First-principles data

| Compound | Symmetry | Method | Electrons per atom (filled shells, K 3p) | Band centre from the valence band top (filled shells, K 3p) [eV] | Electrons per atom (filled shells, Ni 3d) | Band centre from the valence band top (filled shells, Ni 3d) [eV] | Electrons per atom (filled shells, W 5d) | Band centre from the valence band top (filled shells, W 5d) [eV] |
|---|---|---|---|---|---|---|---|---|
| K₂NiWO₂(PO₄)₂ | P4₁2₁2 | r2SCAN+U | 6.0 | -11.35 | 8.2 | -2.03 | 3.0 | -4.54 |